Computed values

Formula & Symmetry & Method & Highest polar longitudinal frequency [cm-1] \\
\hline
strontium sulfoapatite (Sr$_{10}$(PO$_{4}$)$_{6}$S) & - & r2SCAN meta-GGA & 1112 \\
monoclinic Ba$_{3}$Sn$_{2}$S$_{7}$ & P2$_{1}$/c & r2SCAN and r2SCAN+rVV10 & 416 \\
orthorhombic CdSeO$_{4}$ (cadmium selenate) & Pmn2$_{1}$ & r2SCAN meta-GGA & 949 \\
monoclinic CaB$_{2}$O$_{2}$(OH)$_{4}$ (calcium metaborate dihydrate) & C2/c & r2SCAN meta-GGA & 3708 \\
rhombohedral Sr$_{3}$GdRhO$_{6}$ & R-3c & r2SCAN and HSE06 & 595 \\
tetragonal Ba$_{2}$Ag$_{2}$TeSF$_{2}$ & P4mm & r2SCAN meta-GGA & 333 \\
CaCoSi2O6 & C2/c & r2SCAN+U and HSE06 & 1130 \\
trigonal BaRhSbO$_{6}$ & P312 & r2SCAN and HSE06 & 680 \\